First-principles data

We ran DFT-PBE on a neutral In vacancy in InN (F-43m) (32-atom cell) and found that its total spin moment m_s of the cell is 3.074 μB and its maximum spin magnetic moment on a single atom is 0.706 μB.
When the (11-20) surface of FeCo5 (P-6m2) (3.7 Å film) is calculated with DFT-PBEsol, the density of states within about 0.2 eV of the Fermi energy is 1.198 states/eV per atom and the maximum spin magnetic moment on a single atom is 2.885 μB.